* (101)-oriented Co4Rh surface in I4/mmm, 10.1 Å slab: r2SCAN density of states within about 0.2 eV of the Fermi level 0.881 states/eV per atom, spin polarisation near the Fermi level -64.43 %, largest spin moment on one atom 2.111 μB
* (001)-oriented Sn4Rh surface in I4_1/acd, 5.8 Å slab: HSE06 density of states within about 0.2 eV of the Fermi level 0.446 states/eV per atom
* D019 InNi3: PBEsol+SOC density of states within about 0.2 eV of the Fermi level 1.149 states/eV per atom, largest spin moment on one atom 0.163 μB, largest orbital moment on one atom, in size 0.013 μB
* LaPdIn4 in Cmcm, (110) surface, 8.8 Å film: PBEsol density of states within about 0.2 eV of the Fermi level 0.685 states/eV per atom
* BaPdIn in P-62m, (10-10) surface, 6.7 Å film: PBEsol (remark: doubtful) density of states within about 0.2 eV of the Fermi level 0.613 states/eV per atom
* (10-11)-oriented Rh2Cr2C surface in R-3m, 9.3 Å slab: PBEsol density of states within about 0.2 eV of the Fermi level 1.004 states/eV per atom, spin polarisation near the Fermi level 9.25 %, largest spin moment on one atom 1.201 μB
* (100)-oriented MoNb6 surface in C2/m, 10.2 Å slab: SOGGA density of states within about 0.2 eV of the Fermi level 1.263 states/eV per atom
* (010)-oriented Ag2AuPt surface in C2/m, 8.5 Å slab: r2SCAN (remark: doubtful) density of states within about 0.2 eV of the Fermi level 0.384 states/eV per atom
* (110)-oriented Mo8W2Ta surface in C2/m, 12.4 Å slab: HISS density of states within about 0.2 eV of the Fermi level 0.491 states/eV per atom
* (100)-oriented PdYBC surface in P4/nmm, 7.4 Å slab: r²SCAN+D3(BJ) density of states within about 0.2 eV of the Fermi level 0.252 states/eV per atom
* (100)-oriented Ni2PtRu surface in I-4m2, 5.4 Å slab: HSE06 density of states within about 0.2 eV of the Fermi level 0.799 states/eV per atom
* (111)-oriented Rh3Ir surface in Pm-3m, 4.4 Å slab: optB88-vdW density of states within about 0.2 eV of the Fermi level 1.601 states/eV per atom
* (11-20)-oriented CuAuZr surface in P-6m2, 13.4 Å slab: PBEsol density of states within about 0.2 eV of the Fermi level 0.854 states/eV per atom
* ScNi2B2C in I4/mmm, (100) surface, 6.7 Å film: r2SCAN density of states within about 0.2 eV of the Fermi level 0.539 states/eV per atom
* Zr3C2O in C2/m, (010) surface, 14.7 Å film: r2SCAN density of states within about 0.2 eV of the Fermi level 0.325 states/eV per atom
* (110)-oriented InPd4Y5 surface in P4/mmm, 7.4 Å slab: PBEsol (remark: doubtful) density of states within about 0.2 eV of the Fermi level 0.659 states/eV per atom
* (010)-oriented NiZrGe surface in Pnma, 5.8 Å slab: r2SCAN density of states within about 0.2 eV of the Fermi level 0.922 states/eV per atom
* (010)-oriented CuIrMg3 surface in Cmcm, 16.4 Å slab: r2SCAN density of states within about 0.2 eV of the Fermi level 0.358 states/eV per atom
* (10-11)-oriented ZnCuBa2 surface in P6_3/mmc, 11.2 Å slab: HSE06 density of states within about 0.2 eV of the Fermi level 0.775 states/eV per atom
* NpS in Fm-3m: PBEsol+D4 density of states within about 0.2 eV of the Fermi level 2.905 states/eV per atom, mean Fermi velocity 1.161 10⁵ m/s, spin polarisation near the Fermi level 78.48 %, largest spin moment on one atom 3.174 μB [observed: ordered moment = 0.9 μB (for Np, 4.2 K)]
* HfYP2 in R-3m: LDA density of states within about 0.2 eV of the Fermi level 0.365 states/eV per atom, mean Fermi velocity 6.631 10⁵ m/s
* PtSi2 in Pnnm: HSE06 density of states within about 0.2 eV of the Fermi level 0.268 states/eV per atom
* VCu2S4 in P-42m, sheet, 2 ML: HSE06+D3(BJ) density of states within about 0.2 eV of the Fermi level 0.603 states/eV per atom
* (001)-oriented La2Sb surface in Pnma, 10.5 Å slab: HSE12 density of states within about 0.2 eV of the Fermi level 0.783 states/eV per atom
* PdCo in P-6m2: HSE12s (remark: doubtful: the cells may be in different spin or electronic states, so their differences needn't come from the stated change) density of states within about 0.2 eV of the Fermi level 0.427 states/eV per atom, spin polarisation near the Fermi level -54.86 %
* (110)-oriented Fe2MnGe surface in F-43m, 4.0 Å slab: r2SCAN density of states within about 0.2 eV of the Fermi level 0.739 states/eV per atom, spin polarisation near the Fermi level -8.76 %, largest spin moment on one atom 3.899 μB
* (100)-oriented ZnCu2Sr2 surface in Immm, 4.2 Å slab: PBEsol (remark: doubtful) density of states within about 0.2 eV of the Fermi level 0.537 states/eV per atom
* (100)-oriented AlMn5 surface in Cmmm, 3.9 Å slab: PBEsol (remark: doubtful) density of states within about 0.2 eV of the Fermi level 1.112 states/eV per atom, spin polarisation near the Fermi level -0.77 %, largest spin moment on one atom 2.132 μB
* V3Mo in Cmcm, (110) surface, 4.9 Å film: PBEsol density of states within about 0.2 eV of the Fermi level 1.123 states/eV per atom
* (110)-oriented CuPt2Co2 surface in Imm2, 6.4 Å slab: HSE06 (remark: doubtful: the run may have ended in a false, metastable or unconverged electronic or spin state) density of states within about 0.2 eV of the Fermi level 0.268 states/eV per atom, spin polarisation near the Fermi level -9.06 %, largest spin moment on one atom 2.421 μB
* Y3Ge2 in P4/mbm: GAM density of states within about 0.2 eV of the Fermi level 0.985 states/eV per atom
* Sr3Mg2Au3Sn in Amm2, (010) surface, 6.7 Å film: N12 density of states within about 0.2 eV of the Fermi level 0.557 states/eV per atom